CdZnGe₂As₄ [I4̄], Si substituting for Ge (Si_{Ge}) (site 2 of 2), 1 out of 8
functional: LDA
remark: doubtful: it includes the strain energy of another functional's geometry
substitution energy E_sub: -0.18 eV

FeCo₄Ni₈ (001) surface [C2/m], 10.1 Å thick film
functional: r²SCAN
net spin moment: 1.27 Bohr magnetons per atom